{"compound": "glassy TiSi2O6", "system": "one CH4 molecule, at one cell's lowest site, centred 3.01 Å from the nearest atom of the undisturbed glass, closest contact H to O 2.42 Å, at rest", "method": "r2SCAN+rVV10", "remark": "a learned potential made the glass", "net AIM charge on the molecule [e]": 0.00, "bond length (maximum over the molecule's bonds) [Å]": 1.094, "maximum host-atom displacement [Å]": 0.09, "strain energy E_strain of the host glass [eV]": 0.02}
{"compound": "glassy GeS2", "system": "one N2 molecule, at one cell's lowest site, centred 3.3 Å from the nearest atom of the undisturbed glass, closest contact N to Ge 2.98 Å, at rest", "method": "r2SCAN+rVV10", "remark": "a learned potential made the glass", "net AIM charge on the molecule [e]": -0.06, "molecular bond length d [Å]": 1.113, "maximum host-atom displacement [Å]": 0.18, "strain energy E_strain of the host glass [eV]": 0.03}